Calculated properties

Calculations on LaCuGa2Al [Imm2] (on the lattice of LaPtGa2Al) with SCAN yield a density of states within about 0.2 eV of the Fermi level of 0.269 states/eV per atom.